DFT results

We ran ωB97M-V//ωB97X-D3(BJ) on the CH<sub>3</sub>⁻ + CH<sub>3</sub>CHN fragmentation channel in DEA to gaseous NiPr (parent molecule: isopropylnitrene) (remark: not checked against measurements) and found that its 0 K thermochemical threshold energy is 0.81 eV.

We ran B2GP-PLYP-D3(BJ)//ωB97X-D3(BJ) on the gas-phase dissociative electron attachment e⁻ + Zr(NCO)(OMe)3 → Zr(NCO)(OMe)2 + OCH3⁻ (remark: not checked against measurements) and found that its 0 K thermochemical threshold energy is 3.50 eV.

We ran r²SCAN-D4//ωB97X-D3(BJ) on the gas-phase dissociative electron attachment e⁻ + Mo(EtCp)2H → Mo(EtCp)2 + H⁻ (remark: not checked against measurements) and found that its 0 K thermochemical threshold energy is 1.99 eV.

We ran B2GP-PLYP-D3(BJ)//ωB97X-D3(BJ) on the gas-phase ion-pair formation e⁻ + InH3(NH3) → InH3⁻ + NH3⁺ + e⁻ (remark: not checked against measurements) and found that its 0 K thermochemical threshold energy is 10.30 eV.

We ran CCSD(T)//ωB97X-D3(BJ) on dissociative electron attachment to gas-phase CH<sub>2</sub>FO yielding CH<sub>2</sub>F⁻ + O (parent molecule: fluoromethoxy radical) (remark: not checked against measurements) and found that its 0 K thermochemical threshold energy is 4.09 eV.

We ran r²SCAN-D4//ωB97X-D3(BJ) on the gas-phase dissociative electron attachment e⁻ + SiH(OEt)3 → Si(OEt)3 + H⁻ (remark: not checked against measurements) and found that its 0 K thermochemical threshold energy is 3.22 eV.

We ran ωB97M-V//ωB97X-D3(BJ) on the gas-phase dissociative ionization e⁻ + Hf(NH3) → Hf + NH3⁺ + 2 e⁻ (remark: not checked against measurements; an atom's spin-orbit lowering may be too small) and found that its 0 K thermochemical threshold energy is 10.64 eV.

When the gas-phase dissociative electron attachment e⁻ + CuCl(C2Me2) → CuCl⁻ + MeC≡CMe (C2Me2: 2-butyne) is calculated with PBE0-D3(BJ)//ωB97X-D3(BJ) (remark: not checked against measurements), the 0 K thermochemical threshold energy is 0.42 eV.

When the gas-phase ion-pair formation e⁻ + MoO(Me-amd)2 → MoO(Me-amd)⁺ + Me-amd⁻ + e⁻ (Me-amd: N,N'-dimethylacetamidinato) is calculated with PBE0-D3(BJ)//ωB97X-D3(BJ) (remark: not checked against measurements), the 0 K thermochemical threshold energy is 9.30 eV.

We ran B2GP-PLYP-D3(BJ)//ωB97X-D3(BJ) on the gas-phase dissociative electron attachment e⁻ + Sr(C5Me5)2 → Sr(C5Me5)⁻ + C5Me5 (remark: not checked against measurements) and found that its 0 K thermochemical threshold energy is 2.80 eV.

When the gas-phase dissociative electron attachment e⁻ + SnMe2Cl2 → SnMeCl2 + CH3⁻ is calculated with B2GP-PLYP-D3(BJ)//ωB97X-D3(BJ) (remark: not checked against measurements), the 0 K thermochemical threshold energy is 2.90 eV.

We ran ωB97M-V//ωB97X-D3(BJ) on the gas-phase dissociative ionization e⁻ + CBrI → CI + Br⁺ + 2 e⁻ and found that its 0 K thermochemical threshold energy is 14.39 eV.

When the electron-induced heterolytic cleavage CBr<sub>2</sub> → CBr⁺ + Br⁻ in the gas phase is calculated with CCSD(T)//ωB97X-D3(BJ) (remark: not checked against measurements), the 0 K thermochemical threshold energy is 8.01 eV.

We ran ωB97M-V//ωB97X-D3(BJ) on the gas-phase dissociative electron attachment e⁻ + AuMe(N2) → Au(N2) + CH3⁻ (remark: not checked against measurements; a ligand is only loosely held, with no true bond) and found that its 0 K thermochemical threshold energy is 3.04 eV.

We ran ωB97M-V//ωB97X-D3(BJ) on the gas-phase dissociative ionization e⁻ + NOI → NO + I⁺ + 2 e⁻ (remark: not checked against measurements) and found that its 0 K thermochemical threshold energy is 10.75 eV.

When the gas-phase dissociative electron attachment e⁻ + MoO2MeCl → Mo(O)MeCl + O⁻ is calculated with ωB97M-V//ωB97X-D3(BJ) (remark: not checked against measurements; unsure, as CCSD(T) disagrees), the 0 K thermochemical threshold energy is 4.69 eV.